DFT results

pristine (001) facet of C54-type TiSi₂, intact adsorbed acetic acid, adsorbate coverage of 0.64 per nm² by r2SCAN on r2SCAN+rVV10 geometries (remark: the thin slab distorts; the surface is metastable, as it has a lower form) => surface work function in the presence of the adsorbate 3.47 eV
bare RuAl(110), intact adsorbed AlH3(NMe3), coverage 1.00 per nm² by r2SCAN on r2SCAN+rVV10 geometries (remark: partly dissociated, with a bond stretched by over 18%) => surface work function in the presence of the adsorbate 3.45 eV
adsorbate-free Ru (0001) facet, intact adsorbed Al(NMe2)3, adsorbate coverage of 0.99 per nm² by r2SCAN on r2SCAN+rVV10 geometries => surface work function in the presence of the adsorbate 3.24 eV
clean (010) face of orthorhombic NiSi (Pnma, shortest axis b), reacted WCl6 (split into Cl4W (on Ni and Si) and 2 × Cl (on Si)), adsorbate coverage of 0.89 per nm² by r2SCAN on r2SCAN+rVV10 geometries (remark: the thin slab distorts; the surface is metastable, as it has a lower form; other products may be lower) => surface work function in the presence of the adsorbate 5.29 eV
clean TiN(100) surface, reacted EtCOOH (split into C3H5O2 (on Ti) and H (on Ti)), adsorbate coverage of 0.86 per nm² by r2SCAN on r2SCAN+rVV10 geometries (remark: other products may be lower) => surface work function in the presence of the adsorbate 3.21 eV
O-covered Mo(110) (0.50 ML, threefold sites, 2×1), adsorbed atomic F, adsorbate coverage of 0.89 per nm² by r2SCAN on r2SCAN+rVV10 geometries => surface work function in the presence of the adsorbate 5.25 eV
clean NiAl(110) surface, reacted Mo(CO)6 (split into C5MoO5 (on Al and Ni) and CO (on Ni)), adsorbate coverage of 1.08 per nm² by r2SCAN on r2SCAN+rVV10 geometries (remark: other products may be lower) => surface work function in the presence of the adsorbate 5.17 eV
adsorbate-free Ir (111) facet, reacted SiCl2 (split into ClSi (on Ir) and Cl (on Ir)), adsorbate coverage of 0.98 per nm² by r2SCAN on r2SCAN+rVV10 geometries (remark: other products may be lower) => surface work function in the presence of the adsorbate 5.33 eV